| compound | space group | system | functional | remark | core-level As 3d binding-energy shift (relative to the perfect crystal) [eV] | initial-state part of the As 3d shift (relative to the perfect crystal) [eV] | final-state (screening) part of the As 3d shift (relative to the perfect crystal) [eV] |
|---|---|---|---|---|---|---|---|
| zinc-blende gallium arsenide | F-43m | gold interstitial, charge +1, atom: As with 4 Ga at 2.45 to 2.67 Å and 1 Au at 2.55 Å, 2.5 Å from the defect | r2SCAN ΔSCF | such values missed their lab check; one k-point can split like atoms by about 0.3 eV | 0.27 | 0.41 | -0.14 |